When ScCr3O9 [Cc] is calculated with r²SCAN+U, the number of 3d electrons per scandium atom in filled states is 1.1, the Sc 3d-band center vs. VBM (occupied states) is -4.41 eV, the number of 3d electrons per chromium atom in filled states is 3.9, the Cr 3d-band center vs. VBM (occupied states) is -4.71 eV, the number of 2p electrons per oxygen atom in filled states is 4.7 and the O 2p-band center vs. VBM (occupied states) is -3.91 eV.